Computed values

When the (100) surface of monoclinic Sn₂Au₂Sr [P2₁/m, #11] (film 9.5 angstroms in thickness) is calculated with DFT-PBEsol, the electron work function is 3.96 eV.